Computed values

Cs2Tl2V2O7 (cesium thallium vanadium oxide) (space group P-3m1, no. 164); HSE06; calculated minimum direct energy gap 3.47 eV
PdSiS (space group Pca21, no. 29); r2SCAN; electronic dielectric constant 17.42; lowest optical phonon frequency at Γ 131 cm-1; frequency of the highest optical mode at the Γ point (LO–TO splitting included) 476 cm-1
AgSrO2 (silver strontium oxide) (space group Cmcm, no. 63); r2SCAN+rVV10, for the best-conducting or the mean polarisation; photon energy at which the interband ε2 reaches 1 for the best-conducting or the mean polarization 3.03 eV; Epl of the lowest plasmon mode (best-conducting or average polarization) 2.69 eV
γ-magnesium hydride (space group Pbcn, no. 60); r2SCAN; D_calc 1.48 g/cm^3; formation energy with respect to competing phases -267 meV per atom; E_coh per atom 2.39 eV atom⁻¹ [measured: MgH2 (P42/mnm): density 1.45 g/cm³, cohesive energy 658.3 kJ/mol (298 K)]
LuPaO4 (lutetium protactinium oxide) (space group I41/amd, no. 141); PBEsol; formation energy -3.75 eV atom⁻¹
magnesium cyanamide (space group R-3m, no. 166); r2SCAN; electron density-of-states effective mass 2.24 m_e; smallest principal value of the conduction-band effective mass tensor 0.77 m_e; electron effective mass in the heaviest direction 1.08 m_e; vertical energy gap from the conduction band edge to the next band up 3.37 eV; hole density-of-states effective mass 3.24 m_e; effective hole mass mh* along the direction of smallest mass 1.42 m_e
LiPb2Br5 (lithium lead bromide) (space group C2/c, no. 15); r2SCAN+rVV10; static relative permittivity 34.5
ZnGaSnP3 (zinc gallium tin phosphide) (space group Cm, no. 8); r2SCAN with spin-orbit coupling; electronic band gap Eg at the r²SCAN+SOC level 1.29 eV
layered LiTiO2, wavelength: 633, thickness: 10; PBEsol, for the best-conducting or the mean polarisation; Epl of the lowest plasmon mode (best-conducting or average polarization) 2.34 eV; photon energy at which the interband ε2 reaches 1 for the best-conducting or the mean polarization 3.90 eV
Na2CdSiO4 (space group I-42m); HSE06; calculated Eg 3.72 eV
La3Ga5ZrO14 (space group P321); r2SCAN, of the electrons alone, at long wavelengths; refractive index 1.966; optical anisotropy Δn 0.027
CuGe2P3 (space group Imm2); HSE06+D3; formation energy -0.11 eV atom⁻¹
DyCuS2 (dysprosium copper sulfide) (space group R-3m, no. 166); r2SCAN (remark: 4f moments left out); total magnetic moment per atom 0.00 μB per atom
BaCdTiSe4 (barium cadmium titanium selenide) (space group I-4, no. 82); HSE06; calculated minimum direct energy gap 1.80 eV
cubic sodium thioantimonate; r2SCAN; calculated Kane energy EP of the lowest direct interband transition 0.00 eV
LiGa(CN2)2 (space group C2/m, no. 12); HSE06; calculated Eg 3.74 eV